DFT results

F diffusion along the Σ11 (332)[1-10] symmetric tilt grain boundary in bcc Mo | PBEsol (remark: the same calculation in r2SCAN missed its lab check) | E_seg relative to the most stable bulk Mo site (negative = bound) -2.29 eV